First-principles data

Crystal  Space group  Case  Method  Remark  Result
L12 CrPt3  Pm-3m  Sn substituting for Cr, 1 in 8  DFT-PBEsol  -  average DOS within approximately ±0.4 eV of the Fermi level 1.055 states/eV per atom; spin polarization near the Fermi level 58.34 %; maximum local spin moment 2.810 Bohr magnetons
Hf2Ru6C  Fm-3m  -  DFT-r2SCAN  -  average DOS within approximately ±0.4 eV of the Fermi level 0.924 states/eV per atom
L12 TaRh3  Pm-3m  Fe(Ta), 1 in 8  DFT-PBEsol  -  average DOS within approximately ±0.4 eV of the Fermi level 0.681 states/eV per atom; spin polarization near the Fermi level 6.13 %; total magnetization of the cell 3.784 Bohr magnetons; maximum local spin moment 3.193 Bohr magnetons
Y2Cu2P3  P-1  -  DFT-r2SCAN  -  average DOS within approximately ±0.4 eV of the Fermi level 0.119 states/eV per atom
Ba2CuO3  Immm  Pt substituting for Cu, 1 in 5  TASK  -  average DOS within approximately ±0.4 eV of the Fermi level 0.130 states/eV per atom
Zr3AlN2  P63/mmc  -  DFT-PBEsol  -  average DOS within approximately ±0.4 eV of the Fermi level 0.454 states/eV per atom
CaAg4P2  P42/mnm  neutral Ag(Ca), 28-atom cell  DFT-PBEsol  -  average DOS within approximately ±0.4 eV of the Fermi level 0.215 states/eV per atom
YMo6Se8  R-3  neutral Y(i), 30-atom cell  DFT-r2SCAN  -  average DOS within approximately ±0.4 eV of the Fermi level 0.211 states/eV per atom
SrNiAl2  R-3m  Ga(Al), 1 in 16  DFT-r2SCAN  -  average DOS within approximately ±0.4 eV of the Fermi level 0.637 states/eV per atom
Pd6Al  R-3  -  revTPSS  -  average DOS within approximately ±0.4 eV of the Fermi level 1.048 states/eV per atom
Ba3Sr2Sb3  P63/mcm  neutral Ba-on-Sr antisite, 32-atom cell  r2SCAN+D3(BJ)  -  average DOS within approximately ±0.4 eV of the Fermi level 0.377 states/eV per atom
Sr2VNbO6  C2/m  -  DFT-HSE06  -  average DOS within approximately ±0.4 eV of the Fermi level 0.021 states/eV per atom; spin polarization near the Fermi level 99.70 %; maximum local spin moment 1.512 Bohr magnetons
ZnIn2  Fm-3m  Tl(In), 1 in 16  r2SCAN+SOC  doubtful  average DOS within approximately ±0.4 eV of the Fermi level 0.295 states/eV per atom
Nb3Mo3Al2C4  P3m1  -  HISS  -  average DOS within approximately ±0.4 eV of the Fermi level 0.418 states/eV per atom
NbCrTe5  P21/m  -  DFT-r2SCAN  -  average DOS within approximately ±0.4 eV of the Fermi level 0.244 states/eV per atom; spin polarization near the Fermi level 23.37 %; polycrystalline shear modulus in the Voigt-Reuss-Hill approximation 12.94 GPa; polycrystalline Young's modulus (Hill) 32.50 GPa; maximum local spin moment 3.219 Bohr magnetons; Poisson's ratio (Voigt–Reuss–Hill average) 0.256
Zr3Mn8Ga  P3m1  -  BEEF-vdW  -  average DOS within approximately ±0.4 eV of the Fermi level 1.208 states/eV per atom; spin polarization near the Fermi level 7.34 %; maximum local spin moment 1.105 Bohr magnetons
FeCo3B2  Fmm2  -  DFT-PBEsol  -  average DOS within approximately ±0.4 eV of the Fermi level 0.976 states/eV per atom; spin polarization near the Fermi level -44.92 %; maximum local spin moment 1.937 Bohr magnetons
Mg3Au2Ag2  C2/m  -  DFT-PBEsol  -  average DOS within approximately ±0.4 eV of the Fermi level 0.272 states/eV per atom
YRuGa3  Pm-3m  Al substituting for Ga (14-fold site), 1 in 18  DFT-r2SCAN  -  average DOS within approximately ±0.4 eV of the Fermi level 0.400 states/eV per atom
Ca3PdGa3Sn2  P-62m  -  DFT-r2SCAN  -  average DOS within approximately ±0.4 eV of the Fermi level 0.362 states/eV per atom
HfZr4TiN6  P3m1  -  r2SCAN+rVV10  -  average DOS within approximately ±0.4 eV of the Fermi level 0.330 states/eV per atom
HfSnTe4  P3m1  Bi(Te) (site 3 of 4), 1 in 16  DFT-r2SCAN  -  average DOS within approximately ±0.4 eV of the Fermi level 0.354 states/eV per atom
La7In  Fm-3m  neutral In-on-La antisite (next to 2 In and 10 La), 32-atom cell  DFT-PBEsol  -  average DOS within approximately ±0.4 eV of the Fermi level 1.384 states/eV per atom
A15 Mo3Si  Pm-3n  Rh(Si), 1 in 8  DFT-PBEsol  -  average DOS within approximately ±0.4 eV of the Fermi level 0.527 states/eV per atom